First-principles data

Calculations on SiF3I(a) → SiF3(a) + I(a) on NiSi(111)-Ni/Si with harmonic transition-state theory on RPBE//rev-vdW-DF2 yield a log10 of the backward rate constant in s⁻¹ (300 °C, per site at unit coverages) of -4.0 and a log10 of the reaction probability per collision from the gas (300 °C) of -9.8. With harmonic transition-state theory on optB88-vdW//rev-vdW-DF2, we obtain for AlHBr2(ads) → AlHBr(ads) + Br(ads) on Al-terminated γ-TiAl(110) (remark: the same calculation in rev-vdW-DF2 missed its lab check on barriers) a log10 of the forward rate constant in s⁻¹ (200 °C) of 9.3, a log10 of the forward rate constant in s⁻¹ (300 °C) of 9.8, a log10 of the forward rate constant in s⁻¹ (400 °C) of 10.2, a log10 of the backward rate constant in s⁻¹ (300 °C, per site at unit coverages) of 11.8 and a log10 of the reaction probability per collision from the gas (300 °C) of 0.0. With r²SCAN ΔSCF on r²SCAN+rVV10 geometries, we obtain for a Cl atom (in Cl3H3MoN2; bonded to Mo; one of 2 alike) of the adsorbed product of the step O-MoCl4* + N2H4 → O-MoCl3(NHNH2)* + HCl (earlier: MoCl5 binds at O-H and loses Cl as HCl) on hydroxylated α-cristobalite SiO2(101) (single silanols, 4.9 OH/nm²) (θ = 0.61 nm⁻²) (remark: not checked against measurements; the product may have lower forms) a core-level Cl 2p3/2 binding-energy shift (relative to Cl bonded to H in gaseous HCl) of -2.40 eV, an initial-state part of the Cl 2p3/2 shift (relative to Cl bonded to H in gaseous HCl) of 0.04 eV and a final-state (screening) part of the Cl 2p3/2 shift (relative to Cl bonded to H in gaseous HCl) of -2.44 eV. With HSE06-D3(BJ)//r²SCAN+rVV10, we obtain for the reaction PH2* → PH* + H* (decomposition of an adsorbed fragment; the group's H moves to a surface Si atom that is two bonds from its site, and its P atom bonds to a surface Si atom that is two bonds from its site) at the two atoms of one dimer (Si-PH2 and Si-H) on Si(001)-(2×1) with no spectator adsorbates around the reaction site (cell cross-section 2.36 nm² parallel to the surface) (remark: not checked against measurements; a bare dimer is flat rather than buckled in some state; its electronic state is in doubt) a reaction energy of -0.23 eV. With r²SCAN, we obtain for an O atom (bonded to 2 In, 1 Ga and 1 Zn; 3.46 Å from the defect) at an O vacancy (charge 0; the missing O was bonded to 3 In; nearest metals In at 1.9 Å, In at 1.9 Å, In at 2.0 Å, Ga at 3.5 Å and In at 3.8 Å) in amorphous mixed oxide of indium, gallium and zinc in the atomic proportions 3:1:1 (remark: not checked against measurements; a learned potential made the glass; with the core hole its sign may differ) an initial-state O 1s binding-energy shift (relative to its element's mean in the defect-free film) of 0.15 eV and an initial-state O 1s binding-energy shift (relative to the same atom without the defect) of 0.13 eV. Calculations on MoCl5 adsorbed on a full inhibitor layer of 3-hexyne (bound by hexyne + H* → C6H11*; 2.7 per nm²), less one molecule per cell, on amorphous TiO2 with 4.1 OH per nm² (1.46 nm² cell, gas at 10 Pa) with transition-state theory on r²SCAN+rVV10 (remark: not checked against measurements; one patch of a glass that a learned potential made; with estimated vibrations) yield a log10 of the equilibrium fractional coverage by the intact molecule, ignoring reactions (400 °C) of -2.2. Calculations on on Mo(111), the step Mo(cyclo-CCHCHCHCH)(CO)2(NO)(a) → Mo(CO)2(NO)(a) + cyclo-CCHCHCHCH(a) with harmonic transition-state theory on rev-vdW-DF2 (remark: this method missed its lab check on barriers; the barrier may be far too high, as the path may not begin at the reactant's lowest pose; no saddle was found on the path) yield a log10 of the forward rate constant in s⁻¹ (200 °C) of 9.9, a log10 of the forward rate constant in s⁻¹ (300 °C) of 10.9, a log10 of the forward rate constant in s⁻¹ (400 °C) of 11.5 and a log10 of the backward rate constant in s⁻¹ (300 °C, per site at unit coverages) of 3.8. Calculations on a Ga atom (neighbours O at 1.81, 1.85 and 1.88 Å; H at 1.60 Å; nearest metal Ga at 2.90 Å; 1.6 Å from the defect) at an O vacancy holding one H (charge +1; as H on metal; the missing O was bonded to 1 In, 2 Ga and 1 Zn; nearest metals Ga at 1.8 Å, Zn at 2.1 Å, In at 2.3 Å, Ga at 2.3 Å and Ga at 3.4 Å) in glassy InGaZnO4 with LAK on r²SCAN geometries (remark: such values missed their lab check; a learned potential made the glass) yield a quadrupole coupling C_Q of ⁷¹Ga of 8.5 MHz and a field-gradient asymmetry η of 0.44. Calculations on a neutral Mn atom interacting with a neutral Sn atom in vacuum (lowest state found, referenced to the free atoms) with scalar-relativistic MP2 (remark: not checked against measurements) yield an interaction energy (1.6 Å apart) of 14.10 eV, an interaction energy (1.8 Å apart) of 5.987 eV, an interaction energy (2 Å apart) of 2.042 eV, an interaction energy (2.2 Å apart) of 0.170 eV and an interaction energy (2.4 Å apart) of -0.650 eV. With a collision-limit estimate on PBE0-D3(BJ), we obtain for the gas-phase reaction [GaHCl2]2 → 2 GaHCl2 (remark: not checked against measurements) a log10 of an upper bound on the high-pressure rate constant in s⁻¹ (200 °C) of 7.4, a log10 of an upper bound on the high-pressure rate constant in s⁻¹ (300 °C) of 9.3 and a log10 of an upper bound on the high-pressure rate constant in s⁻¹ (400 °C) of 10.6. Calculations on the gas-phase reaction Ir(hfac)(CO)2 → Ir(CO)2 + hfac (hfac: hexafluoroacetylacetonate) with r²SCAN+rVV10//PBE0-D3(BJ) (remark: not checked against measurements; spin-orbit coupling is treated only roughly) yield a reaction enthalpy at 298 K of 467.3 kJ/mol. Calculations on gaseous Nb(O)H2⁺ (triplet, rearranged, cation of: dihydridooxoniobium) with PBE0-D3(BJ)//ωB97X-D3(BJ) (remark: a ground state's spin is unsure) yield an electronic energy of the singlet relative to the triplet of 0.19 eV. Calculations on Al substituting for Ni at the Σ3 (111)[1-10] symmetric tilt grain boundary in CsCl-type NiAl (one antisite atom per 0.57 nm²) with r²SCAN (remark: not checked against measurements; a lower, rearranged form isn't counted) yield a Rice-Wang change in the work of separation per antisite atom (negative if embrittling) (antisite atom left where the cleavage finds it) of -0.78 eV, a change in the work of separation per area (antisite atom left where the cleavage finds it) of -0.22 J/m² and a free-surface segregation energy from a substitutional site in bulk NiAl (negative if bound) (antisite atom left where the cleavage finds it) of -1.47 eV. Calculations on ZrO2 in the polar orthorhombic Pca2_1 phase (-2% biaxial strain in the (101) plane of the film) with r²SCAN+rVV10 yield a density of 6.174 g/cm³ and an effective polar phonon frequency of 320 cm-1. Calculations on the reaction Ge-H* + Sn(NMe2)4 → Ge-Sn(NMe2)3* + HNMe2 (ligand exchange on a hydrogen-ended surface) on germanium (100)-(2×1) surface, dimer dangling bonds each saturated by one H (cell cross-section 1.28 nm² parallel to the surface) with r²SCAN+rVV10 (remark: not checked against measurements) yield an adsorption energy before reaction (negative if bound) of -0.72 eV, a reaction energy (from the separated reactants to the separated products) of -1.37 eV, a reaction energy (from the separated reactants to the adsorbed products, before desorption) of -1.67 eV and a desorption energy of the gaseous product of 0.30 eV. Calculations on a substitutional Zn impurity in cubic diamond (C) (defect charge -2, concentration 1e20 cm⁻³, carrier-phonon scattering not included) with HSE06 (partly with r²SCAN force constants) + T-matrix and Boltzmann transport (remark: the same calculation in r2SCAN missed its lab check on dopants that give free carriers; from a small supercell, whose images affect the defect strongly) yield a mean phonon-defect scattering rate (4 THz) of 1.5 ns⁻¹, a mean phonon-defect scattering rate (6 THz) of 23 ns⁻¹, a mean phonon-defect scattering rate (8 THz) of 720 ns⁻¹, a mean phonon-defect scattering rate (12 THz) of 76 ns⁻¹, a mean phonon-defect scattering rate (16 THz) of 110 ns⁻¹ and a mean phonon-defect scattering rate (24 THz) of 110 ns⁻¹.